Calculated properties

| Formula | Case | Method | Remark | C_Q(¹⁷O) [MHz] |
|---|---|---|---|---|
| amorphous-phase InGaZnO4 | O atom (bonded to 1 In and 2 Ga; 3.10 Å from the defect) at an O vacancy (charge +2; the missing O was bonded to 2 In, 1 Ga and 1 Zn; nearest metals In at 2.3 Å, In at 2.3 Å, Zn at 2.5 Å, Ga at 2.9 Å and Ga at 3.2 Å) | LAK on r²SCAN geometries | such values missed their lab check; a learned potential made the glass | 4.03 |